{"compound": "elementary step SiBrCl2* → SiBrCl* + Cl* on Si-terminated MoSi2(10-11) (hexagonal phase)", "method": "RPBE//rev-vdW-DF2", "remark": "not checked against measurements", "ΔEr (each adsorbed species calculated separately) [eV]": -0.56}
{"compound": "H2/Si0.5Ge0.5(100) with OH bonded to the dimer Si and H bonded to the dimer Ge, alternating from side to side along the row", "system": "non-dissociative adsorption, θ = 0.82 nm⁻²", "method": "rev-vdW-DF2//r²SCAN+rVV10", "remark": "not checked against measurements; one random arrangement of the alloy", "ΔE_ads (negative means binding) [eV]": -0.07}
{"compound": "amorphous InGaZnO4", "system": "Ga atom (bonded to 5 O; 3.95 Å from the defect) at an O vacancy (charge 0; the missing O was bonded to 1 Ga and 2 Zn; nearest metals Zn at 1.8 Å, Zn at 2.4 Å, Ga at 3.5 Å, Zn at 3.6 Å and Zn at 3.6 Å)", "method": "HSE06 on r²SCAN geometries", "remark": "such values missed their lab check; a learned potential made the glass; it may ionize in a larger cell; includes a lasting rearrangement of the glass; the sign means little, as η is near 1", "C_Q (e²qQ/h) of ⁷¹Ga [MHz]": 14.7}
{"compound": "one Li atom on free-standing pristine monolayer 1T-HfS2", "method": "r²SCAN+rVV10", "remark": "this method missed its lab check; may not be converged", "ETS (through-sheet penetration, free atom = 0) [eV]": 1.16, "formation energy of the pass-through transition state, referenced to bulk Li [eV]": 2.78}
{"compound": "silicon (100)-(2×1) surface with one OH group and one hydrogen atom per dimer and the groups lined up on one side of the row", "system": "band of the C-H stretch of CH2 bonded to C and N (the higher in wavenumber of 2 such; one mode per cell) at the reacting site after the step O-H* + Hf(NEtMe)4 → O-Hf(NEtMe)3* + HNEtMe, cell area 1.2 nm²", "method": "PBEsol", "remark": "the product may have lower forms", "d_avg of the bonds involved in the stretching mode [Å]": 1.108}
{"compound": "gaseous CoMe(CO)2", "system": "name: dicarbonyl(methyl)cobalt", "method": "PBE0-D3(BJ)//ωB97X-D3(BJ)", "remark": "not checked against measurements", "vertical ionization energy [eV]": 8.27, "vertical electron affinity EA_v [eV]": 0.91, "adiabatic electron affinity (AEA) [eV]": 1.29, "E(neutral) − E(anion) at the anion's equilibrium geometry [eV]": 1.50}
{"compound": "Si2H6 adsorbed on Ir(111), with a quarter layer of O in fcc hollows (2×2)", "system": "coverage 0.98 per nm², reacted: split into SiOH (with O from the surface, on Ir), 4 × H (on Ir) and SiH (on Ir and O), 4 Si-H and 1 Si-Si bonds opened", "method": "rev-vdW-DF2", "d_min(Si_ads-Ir_surf) [Å]": 2.37}
{"compound": "a-SiO2 with a surface OH coverage of 4.1 per nm²", "system": "Mo(CO)6 adsorbed on a full inhibitor layer of butyltrihydroxysilane (bound by Si(nBu)(OH)3 + H* → SiC4H11O2* + H2O; 2.8 per nm²), 1.45 nm² supercell", "method": "transition-state theory on r²SCAN+rVV10", "remark": "not checked against measurements; one patch of a glass that a learned potential made; the slab has a lower form; with estimated vibrations", "Arrhenius desorption activation energy of the intact molecule at 250 °C [eV]": 0.56, "log10 of the desorption prefactor of the molecularly adsorbed species in s⁻¹ at 250 °C": 16.4, "base-10 logarithm of the rate constant for desorption of the intact molecule in s⁻¹ at 150 °C": 9.8, "base-10 logarithm of the rate constant for desorption of the intact molecule in s⁻¹ at 250 °C": 11.1, "base-10 logarithm of the rate constant for desorption of the intact molecule in s⁻¹ at 350 °C": 11.9}